At the r²SCAN+rVV10 level, the (001) surface of Pb2Bi23MnThTeSe18S3 (P1) shows a surface energy γ of 0.21 J m⁻².